Computed values

We ran r2SCAN+rVV10 on wz-ZnO ((0001) thin film under +2% biaxial strain) (remark: this method missed its lab check) and found that its ε∞,⊥ is 4.44 and its electronic dielectric constant along [0001] is 4.41. We ran r2SCAN+rVV10 on wurtzite Al0.75Sc0.25N co-doped with Hf on 2.08% of cation sites and C on 2.08% of anion sites (cell and ions relaxed to zero stress, single Al35Sc12HfCN47 SQS cell) (remark: this method missed its lab check) and found that its ε∞,⊥ is 4.90 and its electronic dielectric constant along [0001] is 5.18. When wurtzite Al0.75Sc0.25N doped with Hf (6.25% of cation sites), charge-compensated by cation vacancies (2.08% of cation sites) ((0001) film, equibiaxial strain -2%, one SQS realization, cell contents Al32Sc12Hf3N48) is calculated with r2SCAN (remark: the same calculation in r2SCAN+rVV10 missed its lab check), the ε∞,⊥ is 4.95 and the electronic dielectric constant along [0001] is 5.22. When wurtzite GaN with Gd on 16.7% of the cation sites ((0001) film at -3% biaxial strain, one quasi-random Ga40Gd8N48 cell) is calculated with LDA (remark: the same calculation in r2SCAN+rVV10 missed its lab check), the ε∞,⊥ is 6.14 and the electronic dielectric constant along [0001] is 6.43. We ran r2SCAN on wurtzite GaN with Y on 8.33% of the cation sites ((0001) film at -3% biaxial strain, one quasi-random Ga44Y4N48 cell) (remark: the same calculation in r2SCAN+rVV10 missed its lab check) and found that its ε∞,⊥ is 5.41 and its electronic dielectric constant along [0001] is 5.77. When wurtzite GaN with Sc on 50% of the cation sites ((0001) film at +1% biaxial strain, one quasi-random Ga24Sc24N48 cell) is calculated with r2SCAN (remark: the same calculation in r2SCAN+rVV10 missed its lab check), the ε∞,⊥ is 5.91 and the electronic dielectric constant along [0001] is 6.16. We ran PBEsol on wurtzite GaN doped with 41.7% Y on the cation sites (cell and ions relaxed to zero stress, single Ga28Y20N48 SQS cell) (remark: the same calculation in r2SCAN+rVV10 missed its lab check) and found that its ε∞,⊥ is 6.69 and its electronic dielectric constant along [0001] is 6.75. When wz-GaN:Zn,Hf with 8.33% Zn and 8.33% Hf as percentages of all cation sites ((0001) film, equibiaxial strain 0%, one SQS realization, cell contents Ga40Zn4Hf4N48) is calculated with LDA (remark: the same calculation in r2SCAN+rVV10 missed its lab check), the ε∞,⊥ is 6.01 and the electronic dielectric constant along [0001] is 6.26.